Computed values

Crystal  Symmetry  System  Functional  Electron affinity (EA) [eV]
AlBN₂(112̄0) surface  R3m, no. 160  thickness t = 8.5 Å  DFT (PBEsol)  2.6
Al₂GaP₃(112̄0) surface  P3m1, no. 156  thickness t = 7.7 Å  DFT-LDA  4.6
ordered InP₀.₅As₀.₅(112̄0) surface  P3m1, no. 156  thickness t = 8.4 Å  DFT (PBEsol)  4.0
ordered GeS₀.₅Se₀.₅  P2₁/m, no. 11  two-dimensional (2D) nanosheet, 4L  HSE06@PBE  3.4